Calculated properties

Q: What does LAK give for NiPdPtFe (Cmmm, #65) (biaxial ε_∥ = +1.5%, (001) plane)?
A: The net moment is 1.16 μB/atom.